Computed values

| formula | symmetry | method | result |
|---|---|---|---|
| orthorhombic AlInAuCa | Cmc21 | r2SCAN | width of the photon-energy range with hyperbolic dispersion 0.00 eV; mean interband ε″ (800–2500 nm) 25 |
| Sr2Pd3Sb2 | P21/c | r²SCAN+rVV10 | density of states at the Fermi energy 0.16 per eV per atom |
| tetragonal InCu2Y2 | P4/mbm | r2SCAN | yttrium 4d occupation number per atom 2.2; occupied Y 4d band centre relative to EF -2.07 eV; copper 3d occupation number per atom 9.7; occupied Cu 3d band centre relative to EF -3.33 eV; indium 5s occupation number per atom 1.2; occupied In 5s band centre relative to EF -5.75 eV |
| monoclinic Cs2SiTe2Se | C2/m | r²SCAN+rVV10 | EFG Vzz (Si) -2.75 ×10²¹ V/m²; ηQ(Si) 0.73; EFG Vzz (Se) -30.7 ×10²¹ V/m²; ηQ(Se) 0.47 |
| SrCa2 | I4/mmm | r2SCAN | Bader partial charge averaged over Sr sites 0.79 e; Bader partial charge averaged over Ca sites -0.36 e |
| tetragonal CsSbClF3 | I-42m | r2SCAN | absolute value of the nuclear quadrupole coupling constant of chlorine 18.0 MHz; frequency of the uppermost Cl NQR line 8.99 MHz |
| monoclinic Sc6PSe3S2 | C2/m | r2SCAN | mean Sc Bader volume 11.1 Å³; mean P Bader volume 27.0 Å³; mean Se Bader volume 29.0 Å³; mean S Bader volume 25.3 Å³ |
| MgInTe2 | R-3m | r²SCAN+rVV10 | mean Mg Bader volume 7.1 Å³; mean In Bader volume 22.5 Å³; mean Te Bader volume 41.2 Å³ |